{"compound": "NbPtAl (103)", "space_group": "#74", "method": "r2SCAN", "vacuum work function [eV]": 4.38}
{"compound": "Zr5Tl4C4", "space_group": "#164", "method": "r2SCAN", "crystal density [g/cm^3]": 9.13, "energy relative to competing phases [meV atom⁻¹]": 57, "cohesive energy [eV/atom]": 5.82, "electronic DOS g(E_F) [per eV per atom]": 0.28}
{"compound": "Ti14Sn4TaMoO40", "space_group": "#2", "method": "r2SCAN", "volume [Å³ per atom]": 10.9}
{"compound": "LiInS2", "space_group": "#166", "method": "r2SCAN+rVV10", "modulus of elasticity in shear [GPa]": 38, "Young modulus [GPa]": 94}
{"compound": "Cu2BeGeS4", "space_group": "#121", "method": "r2SCAN", "modulus of elasticity in shear [GPa]": 44, "Young modulus [GPa]": 113}
{"compound": "Ga3AlSbAs3", "space_group": "#156", "method": "r2SCAN+rVV10", "modulus of elasticity in shear [GPa]": 42, "Young modulus [GPa]": 105}
{"compound": "Zr4SnB2N2 (10-12)", "space_group": "#156", "method": "r2SCAN", "surface energy γ [J m-2]": 2.10}
{"compound": "TaCr2", "space_group": "Fd-3m", "system": "(331) surface, no spin", "method": "r2SCAN", "vacuum work function [eV]": 4.08}
{"compound": "CuNbO4", "space_group": "#109", "system": "neutral missing O atom (v_O), O-rich", "method": "r2SCAN", "ΔE_f [eV]": 0.35}
{"compound": "CdVO3", "space_group": "#14", "method": "r2SCAN+U", "modulus of elasticity in shear [GPa]": 94, "Young modulus [GPa]": 244}
{"compound": "TiWRe2 (111)", "space_group": "#225", "method": "PBEsol", "surface energy γ [J m-2]": 3.69}
{"compound": "Zr3TaC4", "space_group": "#12", "method": "r2SCAN", "modulus of elasticity in shear [GPa]": 196, "Young modulus [GPa]": 469}
{"compound": "KInTe2", "space_group": "R-3m", "system": "(11-26) surface", "method": "r2SCAN+rVV10", "surface energy γ [J m-2]": 0.30}
{"compound": "YZrOs4", "space_group": "P63mc", "system": "(10-10) surface", "method": "r2SCAN", "vacuum work function [eV]": 3.51}
{"compound": "BiP9", "space_group": "#14", "method": "HSE06", "theoretical bandgap energy [eV]": 2.48}
{"compound": "SiTe2", "space_group": "#146", "measured": "SiTe2 (CdI2 type, P-3m1): density 4.39 g/cm³ (pycnometry)", "method": "r2SCAN+rVV10", "crystal density [g/cm^3]": 4.28, "energy relative to competing phases [meV atom⁻¹]": 45, "cohesive energy [eV/atom]": 3.31}